DFT results

Compound  Symmetry  System  Theory  Remark  Segregation energy per Sc atom from the bulk to the relaxed fracture surface (negative for an embrittler) [eV]  Relaxed (W<sub>sep</sub> − W<sub>sep</sub>,pure)/W<sub>sep</sub>,pure [%]  Relaxed cleavage energy (sum over both faces) [J/m2]
gallium nitride (GaN)  P6<sub>3</sub>mc  (10-10) cleavage through a layer of substitutional Sc on Ga sites, wurtzite, 1.51 Sc atoms/nm² (1 per 4 primitive surface cells), charge-neutral supercell, cleaved across an interlayer spacing of 1.84 Å, both faces terminated by Ga and N  r2SCAN+rVV10 on r2SCAN geometries  not checked against measurements  -0.53  -3.1  4.00